Simulation summary

When the bond-breaking step that turns adsorbed Hf(NH3)F4 into adsorbed Hf(NH2)F4 plus hydrogen adatom on Hf/N-terminated HfN(100) is calculated with optB88-vdW//rev-vdW-DF2 (remark: this method puts whole depositions too far uphill), the reaction energy (each species adsorbed separately) is -1.52 eV.
When dissociation of adsorbed Rh(CH2CHCH2)(CO)2 into Rh(CH2CHCH)(CO)2* and H* on the Al/Rh-terminated (110) surface of RhAl at a H precoverage of 7.9 nm⁻² (in-plane cell area 1.01 nm²) is calculated with harmonic transition-state theory on rev-vdW-DF2 (remark: this method missed its lab check on clean surfaces' barriers; may be too fast, as any rise to the separated fragments isn't counted), the log10 of the forward rate constant in s⁻¹ (200 °C) is -3.9, the log10 of the forward rate constant in s⁻¹ (300 °C) is -0.8, the log10 of the forward rate constant in s⁻¹ (400 °C) is 1.3 and the log10 of the reaction probability per collision from the gas (300 °C, if the layer doesn't block it) is -0.7.
When single-layer SnTe with the SnS-type structure (at -2% strain along the armchair axis with the other axis held, in a form that is relaxed from a start with the two planes slid opposite ways, and the metals close together between the chalcogens, on the polar form's lattice) is calculated with LDA (remark: not checked against measurements; the gap closes, so it's sensitive to the k-mesh; it has no polar well), the energy relative to the polar form is 271.62 meV per 4-atom cell.
We ran r2SCAN on r2SCAN+rVV10 geometries on reacted SiMe2Cl2 (split into C2H6ClSi (on Si and Ti) and Cl (on Ti)) on bare C54-TiSi2(001) (coverage 0.64 per nm²) (remark: the thin slab distorts; the surface is metastable, as it has a lower form; other products may be lower) and found that its work function with the adsorbate is 3.84 eV.
We ran rev-vdW-DF2//r2SCAN+rVV10 on the ligand transfer Cl* + BBr3 → Br* + BClBr2, which hands Br to a top Cu atom (originally bonded to 3 Cl) on CuCl(110) (surface area of 1.60 nm² per cell) (remark: not checked against measurements; the whole slab distorted, so it may not be the real surface) and found that its adsorption energy before reaction (negative if bound) is -0.46 eV, its reaction energy (from the separated reactants to the adsorbed products, before desorption) is -0.03 eV and its reaction energy (from the separated reactants to the separated products, in the surface's lowest form found) is -0.34 eV.
When a metal with a share of the trapped electrons at an O vacancy (charge 0) in amorphous Ga-Zn mixed oxide with a molar Ga-to-Zn ratio of 1:5 is calculated with LAK ΔSCF on r2SCAN geometries (remark: not checked against measurements; a learned potential made the glass; some sites include a lasting rearrangement of the glass), the core-level Zn 2p binding-energy shift (relative to its element's mean in the defect-free film, mean over 34 sites where that is Zn) is 0.08 eV, the core-level Zn 2p binding-energy shift (relative to its element's mean in the defect-free film, lowest of 34 sites where that is Zn) is -0.67 eV, the core-level Zn 2p binding-energy shift (relative to its element's mean in the defect-free film, highest of 34 sites where that is Zn) is 0.77 eV, the scatter (1σ) of the core-level Zn 2p binding-energy shift (over 34 sites where that is Zn) is 0.40 eV, the core-level Zn 2p binding-energy shift (relative to its element's mean in the defect-free film, mean over the 6 sites where it's bonded to 2 O) is 0.53 eV and the core-level Zn 2p binding-energy shift (relative to its element's mean in the defect-free film, mean over the 28 sites where it's bonded to 3 O) is -0.02 eV.
When near-surface diffusion of atomic Cl into the Cu(100) slab (chlorine at 1.7 atoms/nm², surface-to-subsurface, from the lowest-energy surface site to the lowest-energy site 2.15–4.3 Å deep) is calculated with rev-vdW-DF2 + harmonic transition-state theory (remark: not checked against measurements; a lower route may have been missed; the saddle leads to a state with a displaced host atom), the log10 of the rate constant in s⁻¹ (200 °C) is -49.6, the log10 of the rate constant in s⁻¹ (300 °C) is -38.9 and the log10 of the rate constant in s⁻¹ (400 °C) is -31.5.
When silver impurity atoms dissolved in ZrC (Fm-3m, cubic) (Δμ_i ≤ 0 and vacancy E_f ≥ 0 as the only bounds on the rich limits, no limits from other compounds) is calculated with optB86b-vdW on r2SCAN geometries (remark: the same calculation in r2SCAN missed its lab check; this route is in doubt), the equilibrium activation energy of diffusion by Zr vacancies, from its most stable site (Zr-rich) is 12.04 eV and the equilibrium activation energy of diffusion by Zr vacancies, from its most stable site (C-rich) is 8.48 eV.
We ran LAK on r2SCAN geometries on an O atom (bonded to 2 Ga and 2 Zn; 3.98 Å from the defect) at an O vacancy with one H 2.8 Å away (charge -1; as H on metal; the missing O was bonded to 2 Ga and 1 Zn; the metals nearest to the vacant site are Ga at 1.5 Å, Zn at 1.9 Å, Ga at 2.1 Å, Zn at 3.3 Å and Ga at 3.4 Å) in amorphous Ga-Zn mixed oxide with a molar Ga-to-Zn ratio of 1:1 (remark: such values missed their lab check; a learned potential made the glass; metals trap two of the electrons) and found that its quadrupole coupling C_Q of ¹⁷O is 2.75 MHz.
When a complex of substitutional C on the O site and substitutional Sr on the Hf site (C_O–Sr_Hf) in m-HfO2 (charge +2, on the O site with 3 Hf at 2.04 to 2.14 Å, atom: O with 1 C at 1.30 Å, 2 Hf at 2.17 to 2.41 Å and 1 Sr at 2.36 Å, 1.3 Å from the defect) is calculated with r²SCAN, the Bader charge of O (ground state) is -1.32 e and the change in the Bader charge of O (from the perfect crystal) is -0.03 e.
We ran r²SCAN on polar orthorhombic (Pca21) Hf0.5Zr0.5O2 with La on 3.12% of the cation sites, Gd on 3.12% of the cation sites and compensating vacancies on 1.56% of the O sites (stress-free, one quasi-random Hf15Zr15LaGdO63 cell, uniform polarization reversal through the tetragonal structure) (remark: not checked against measurements) and found that its switching barrier is 54.8 meV per formula unit, its energy of the reversed state relative to the start, with the dopants left in place is 29.4 meV per formula unit and its spontaneous polarization (half the charge switched along c) is 46.2 μC/cm².
We ran HISS on hydrogen interstitial near the h-BN–1L MoS2 interface (3.6 Å into the h-BN from interface 2, bonded to 1 N at charge +1, bonded to 2 B at charge -1, Fermi level at the VBM of monolayer MoS2, against H2 molecules) (remark: one site in one model; includes a wider rearrangement of the stack; not converged with the cell's size; not checked against measurements) and found that its formation energy (charge -1) is 4.99 eV.
When the reaction Ti(NH2)Cp2* → TiCp2* + NH2* on N/Ti-terminated TiN(100) is calculated with optB88-vdW//rev-vdW-DF2 (remark: the same calculation in rev-vdW-DF2 missed its lab check), the activation barrier from the adsorbed reactant is 1.62 eV.
We ran LAK on r2SCAN geometries on a Zn atom (bonded to 4 O; 3.51 Å from the defect) at interstitial H (charge +1; as a hydroxyl; nearest metals Ga at 2.4 Å, Ga at 2.5 Å, Zn at 2.8 Å, In at 3.4 Å and Zn at 3.5 Å) in amorphous oxide with a metal composition of In:Ga:Zn = 1:3:6 (remark: such values missed their lab check; a learned potential made the glass) and found that its quadrupole coupling C_Q of ⁶⁷Zn is 13.0 MHz.
We ran DD-r2SCAN on a complex of interstitial O and interstitial O (O_i–O_i) in InGaZnO4 (P2/m, monoclinic) (ordered cations, spin moment of 0 μB in the +2 charge state and 1 μB in the +1 charge state, with the +2 state in a metastable geometry) (remark: a lower electronic state was found; one charge is never the lowest (negative U); the pair isn't bound at some charges; such values missed their lab check) and found that its relaxation energy (charge +2, from the geometry of charge +1) is 1.47 eV.
We ran r²SCAN on an O atom (bonded to 2 Ga and 1 Zn at 1.83 to 1.98 Å) (the lower in coupling of 2 such) in amorphous Ga-Zn mixed oxide with a molar Ga-to-Zn ratio of 2:1 (defect-free quenched configuration #8) (remark: such values missed their lab check; a learned potential made the glass; the sign means little, as η is near 1) and found that its quadrupole coupling C_Q of ¹⁷O is -5.65 MHz and its field-gradient asymmetry η is 0.90.